DFT results

| compound | symmetry | case | theory | remark | result |
|---|---|---|---|---|---|
| SiO$_2$ (amorphous, free surface OH: 1.4 nm⁻²) | - | etch step (*O)2Si(OH)2 + H2O(g) + H2O(g) → (*O)Si(OH)3 + *OH + H2O(g) (H2O breaking the Si-O back bond, with a second H2O as the proton's relay; once the site has reacted with 1 H2O), at the Si atom initially coordinated to four O atoms at 1.61, 1.63, 1.63 and 1.64 Å, breaking the 1.61 Å bond, 1.45 nm² supercell | r²SCAN+rVV10 | not checked against measurements; one patch of a glass that a learned potential made; one site of one small amorphous model; the surface is metastable, as it has a lower form | total binding energy of the two coadsorbed reactants relative to the free molecules and surface (negative if bound) -2.32 eV; reaction energy from separated reactants to separated products -0.48 eV; reaction energy E$_{rxn}$ (separated reactants to separated products, best of the sites sampled) -0.71 eV; reaction energy ΔE$_r$ (free reactants to adsorbed products, desorption excluded) -0.93 eV |
| hydroxylated m-HfO$_2$(001) slab with 7.6 bridge-bonded OH per nm² of surface | - | Cl atom (bonded to Hf, and to Hf of the surface; accepting an H bond from O) of intact adsorbed HfCl4, adsorbed at a surface density of 0.95 × 10¹⁴ per cm² | PBEsol ΔSCF on r²SCAN+rVV10 geometries | not checked against measurements; partly dissociated, with a bond stretched by over 18% | Cl 2p3/2 core-electron binding energy shift (ΔCEBE) relative to Cl bound to Hf in an isolated HfCl$_4$ molecule -2.24 eV |
| rutile SnO2 | P42/mnm | vacancy of Sn, net spin 1 μB at charge -1 and 2 μB at charge -2, in a metastable form at charge -1 | HISS | may be a broken-symmetry spin state; one charge is never the lowest (negative U); such values missed their lab check | ΔE$_{rel}$ at q = -1, initial geometry q = -2 1.35 eV; Huang-Rhys parameter for charge state -1, from the relaxed geometry of charge state -2 38; 1D effective phonon energy ħΩ, charge -1, -1/-2 CCD 31 meV; ΔE$_{rel}$ at q = -2, initial geometry q = -1 1.42 eV; Huang-Rhys parameter for charge state -2, from the relaxed geometry of charge state -1 35; 1D effective phonon energy ħΩ, charge -2, -1/-2 CCD 37 meV |
| the reaction SiH3CH3* → SiH2CH3* + H* on Co/Si-terminated CoSi(100) precovered with 1.9 (Cp) per nm² | - | 1.56 nm² cell | optB88-vdW//rev-vdW-DF2 | the same calculation in rev-vdW-DF2 missed its lab check on clean surfaces' barriers; the clean surface's cell may differ in width | ΔΔE_TS (covered − clean, each vs. gas phase) -0.08 eV |
| Ru(CH$_2$CHCHCH$_2$)(CO)$_3$* → Ru(CH$_2$CHCHCH)(CO)$_3$* + H* on Ru(0001) precovered with 1.9 CH$_2$CHCHCH$_2$/nm² | - | in-plane cell area 1.59 nm² | optB88-vdW//rev-vdW-DF2 | the same calculation in rev-vdW-DF2 missed its lab check on clean surfaces' barriers; a ligand is bound by another atom than usual | activation energy from the adsorbed reactant 0.35 eV |
| Co_Ni at the Σ7 (321)[$\bar{1}$11] STGB in CsCl-type NiAl | - | solute concentration per unit boundary area: 3.26 nm⁻² | LDA + Landauer transport | the same calculation in r2SCAN missed its lab check on pure metals' clean boundaries; what a magnetic solute adds depends strongly on the functional; the functionals differ on the solute's moment; may not be converged; its magnetic state is unsure | RA of the spin-up channel alone 1.78 fΩ m²; RA of the spin-down channel alone 1.78 fΩ m² |
| clean (110) surface of molybdenum | - | band of the bend of OH bonded to three Mo (the higher in wavenumber of 2 such; one mode per cell) at the reacting site before the step OH* → O* + H* (earlier: OH is adsorbed alone), in-plane cell area of 1.1 nm² | r²SCAN+rVV10 | such values missed their lab check in r2SCAN+rVV10 | vibrational frequency in the harmonic approximation 599 cm⁻¹; vibrational wavenumber in the harmonic approximation with hydrogen exchanged for deuterium 457 cm⁻¹ |
| reaction Ni(CH2CHCH2)(Cp)* + H* → Ni(CH2CHCH2)* + CpH* on Si-terminated NiSi2(111) precovered with 5.2 H per nm² | - | in-plane cell area 1.15 nm² | rev-vdW-DF2 | the barrier may be too high, as the path starts above the reactants' lowest state; the barrier may be too low, as DFT didn't follow the whole path; a lower path may have been missed; DFT didn't follow the whole path | Ni-C separation at the saddle point for the dissociating bond 2.07 angstrom; carbon-hydrogen distance in the activated complex (bond being formed) 1.60 angstrom; ν‡ (magnitude of the imaginary frequency, fixed slab) 720 cm⁻¹; Bader charge on the adsorbate in the transition state (net) -0.70 e; zero-point energy correction to the forward activation energy -0.11 eV |